DFT (r2SCAN) predicts that an In atom (neighbours O at 2.07, 2.13, 2.13, 2.14 and 2.20 Å; nearest metal In at 3.21 Å; 2.72 Å from the defect) at an O vacancy with one H 2.6 Å away (charge 0; as H on metal; the missing O was bonded to 4 In; the metals nearest to the vacant site are In at 2.1 Å, In at 2.2 Å, In at 2.6 Å, In at 2.7 Å and Ga at 3.6 Å) in InGaZnO4 in a low-density amorphous state at 5.53 g/cm³ (remark: a learned potential made the glass; this form is never the stable one in HSE06) has a s contribution to the local spin moment in the PAW sphere of -0.001 electrons, a p-projected spin density integrated over the atomic PAW sphere of -0.001 electrons and a d-orbital spin population in the atom's PAW sphere of 0.000 electrons.